Calculated properties

the reaction MoCp2* → Mo(cyclo[CCHCHCHCH])(Cp)* + H* on Mo(111) / harmonic transition-state theory on r2SCAN+rVV10//rev-vdW-DF2 (remark: the same calculation in rev-vdW-DF2 missed its lab check on barriers; an adsorbate's ring lies on the surface, and has nearly left its metal) / log10 of the reverse rate constant in s⁻¹ at 300 °C, per site at unit coverages 2.8
bare AlN (10-10) substrate, C atom (bonded to H and 2 C; 3.0 Å above the adsorbate-free surface's top heavy atom) of adsorbed Pt(MeCp)Me3 (with a ligand detached from its metal), adsorbed at an areal density of 1.08/nm² / r2SCAN+rVV10 (remark: partly dissociated, with a bond stretched by over 18%) / length of the C–H bond 1.08 Å / min. C-C bond distance 1.39 Å / longest C–C bond 1.41 Å
monoclinic HfO2 [P21/c], Ba on Hf's site next to S on O's site, charge +1, spin 1/2, on the O site with 3 Hf at a mean 2.08 Å, about C1 symmetry, nucleus: Ba with 7 O at 2.34 to 3.36 Å and 1 S at 2.84 Å, part of the defect, 2.84 Å from the atom with the most spin / DD-PBE0 on HSE06 geometries (remark: this charge is never the stable one; the sign means little, as η is near 1) / ¹³⁷Ba quadrupole coupling constant C<sub>Q</sub> -137 MHz
alpha-quartz SiO<sub>2</sub>, Al<sub>Si</sub>–Na<sub>i</sub> pair, charge +1, spin 1/2, about C1 symmetry, nucleus: Si with 4 O at 1.60 to 1.62 Å, 3.57 Å from the atom with the most spin / PBEsol on HSE06 geometries (remark: HSE06, which gave the structure, may spread the hole too far) / net unpaired spin inside the atomic Voronoi polyhedron 0.000 electrons
wurtzite GaN, Mn<sub>Ga</sub>–Li<sub>i</sub> pair, charge +1, spin 2, about C1 symmetry, nucleus: Mn with 4 N at 1.91 to 2.13 Å and 1 Li at 2.35 Å, part of the defect and with the most spin / hybrid DFT (HSE06) (remark: transition-metal guests' couplings missed their lab check; the orbital term is left out, and may be large) / isotropic part of the manganese-55 hyperfine interaction -83.7 MHz / axial hyperfine constant b(⁵⁵Mn) (A∥ = A<sub>iso</sub> + 2b) 20.2 MHz
amorphous In-Zn oxide (In:Zn = 1:3), O atom (neighbours Zn at 1.87 Å (which has 3 O), Zn at 2.02 Å (4 O), Zn at 2.08 Å (4 O), In at 2.26 Å (5 O); 1.49 Å from the defect) at an O vacancy (charge +2; the missing O was bonded to 1 In and 3 Zn; nearest metals Zn at 2.1 Å, Zn at 2.1 Å, In at 2.5 Å, Zn at 2.8 Å and In at 3.3 Å), 1 eV broadening, energy scale calibrated to ZnO's measured peak / LAK with a full core hole on r2SCAN geometries (remark: such values missed their lab check; a learned potential made the glass) / onset energy of the oxygen K-edge NEXAFS spectrum at the 0.25 Mb level 531.96 eV / centroid energy of the O K-edge absorption spectrum between 528 and 548 eV 538.39 eV / location of the 1st of 4 maxima in the O K-edge absorption cross-section 533.4 eV / position of the 2nd of 4 oxygen K-edge absorption peaks 536.2 eV / position of the 3rd of 4 oxygen K-edge X-ray absorption peaks 540.5 eV / O K-edge XANES peak energy (peak 4 of 4) 544.2 eV
amorphous 3:2:1 indium-gallium-zinc oxide, Ga atom (neighbours O at 1.87, 1.89 and 1.92 Å; H at 1.68 and 1.79 Å; nearest metal Ga at 3.15 Å; 1.59 Å from the defect) at an O vacancy holding two H (charge 0; as two H on metals; the missing O was bonded to 2 In and 2 Ga; nearest metals Ga at 1.6 Å, Ga at 1.9 Å, In at 2.9 Å, In at 3.4 Å and In at 3.5 Å) / HSE06 on r2SCAN geometries (remark: such values missed their lab check; a learned potential made the glass; includes a lasting rearrangement of the glass) / quadrupole interaction constant C_Q of the ⁷¹Ga nucleus -9.4 MHz / electric field gradient asymmetry parameter 0.60
solid Zn(C11H11N2)2 (C11H11N2 has SMILES Cc1cc(C)c(-c2ccccn2)[n-]1), molecular solid, P-1, 4 f.u. per primitive cell / r2SCAN+rVV10//rev-vdW-DF2 (remark: the same calculation in rev-vdW-DF2 missed its lab check on differences between like compounds) / electronic sublimation energy (no vibrational corrections) 162.5 kJ/mol / latent heat of sublimation at 298 K, estimated by subtracting 2RT from the static energy 157.6 kJ/mol
otherwise H-covered Si(001)-2×1, reaction PCl3(g) → PCl2* + Cl* (dissociative adsorption) at neighbouring atoms of two dimers in one row (bare Si and bare Si), 2.36 nm² cell / transition-state theory on rev-vdW-DF2//r2SCAN+rVV10 (remark: r2SCAN+rVV10 missed its lab check on barriers) / log10 of the rate coefficient in s⁻¹ for crossing the barrier out of the adsorbed state at 400 °C 11.9 / log10 of the rate coefficient in s⁻¹ for crossing the barrier out of the adsorbed state at 600 °C 12.0 / log10 of the rate coefficient in s⁻¹ for crossing the barrier out of the adsorbed state at 800 °C 12.1 / log10 of the rate coefficient in s⁻¹ for crossing the barrier out of the adsorbed state at 1000 °C 12.2
amorphous 1:4:1 indium-gallium-zinc oxide, O atom (bonded to 2 Ga and 2 Zn at 1.87 to 2.50 Å), quenched structure 7, no defects / DFT (r2SCAN) (remark: such values missed their lab check; a learned potential made the glass) / oxygen-17 quadrupolar coupling C_Q 4.45 MHz / electric field gradient asymmetry parameter 0.42
amorphous In-Ga-Zn oxide (In:Ga:Zn = 1:1:4), O atom (bonded to 4 Zn at 1.90 to 2.09 Å), defect-free, quenched sample 5 / DFT (r2SCAN) (remark: such values missed their lab check; a learned potential made the glass) / oxygen-17 quadrupolar coupling C_Q -2.28 MHz / electric field gradient asymmetry parameter 0.56
second intermediate in the aqueous cleavage of the Ge-Si bond of GeH(OH)2-SiH3 (a cluster model of SiGe) by F⁻ with NH4⁺, 3 further explicit waters, etchant at 1 mol/L, its parts already together, associative path; at this point: with the bond broken and a new group on the center / B3LYP-D4/C-PCM / length of the Ge–Si bond to the leaving group 4.250 Å / internuclear separation R(Ge–F) of the new bond 1.797 Å / angle between the newly bound group and the leaving group at the reaction center 143 deg
gas-phase dissociative electron attachment e⁻ + As(NH2)(NHtBu)2 → As(NHtBu)2⁻ + NH2 / ωB97M-V//ωB97X-D3(BJ) (remark: not checked against measurements) / E<sub>th</sub> (thermochemical, 0 K) 2.09 eV
alpha-Al<sub>2</sub>O<sub>3</sub>, Ca<sub>Al</sub>–Hf<sub>Al</sub> pair, charge -1, spin 1/2, about C3 symmetry, nucleus: Hf with 6 O at 2.06 to 2.13 Å, part of the defect and with the most spin / DD-PBE0 on HSE06 geometries (remark: hardly checked against measurements for such a metal; the orbital term is left out, and may be large; the isotropic part lacks core polarization) / A<sub>iso</sub>(¹⁷⁷Hf) 35.4 MHz / ¹⁷⁷Hf anisotropic hyperfine parameter b (A∥ = a + 2b) 11.3 MHz
the transition state of the gas-phase abstraction Rh(MeCp)(chd) + CH3 → Rh(cyclo[C(CH2)CHCHCHCH])(chd) + CH4, doublet path; chd: 1,3-cyclohexadiene / ωB97X-D3(BJ) / absolute value of the imaginary frequency 1692 cm-1 / net Hirshfeld charge on the first reactant moiety 0.01 e / spin density summed over the first reactant's atoms 0.46
HfZrO<sub>4</sub> [Pc, monoclinic], W<sub>Hf</sub>–H<sub>i</sub> pair, net magnetization 1 μB (q = -2), 0 μB (q = -3), metastable geometry for q = -2 / HISS (remark: the host also self-traps holes; such values missed their lab check) / FWHM at 0 K of the luminescence from hole capture by a centre of charge -3 0.49 eV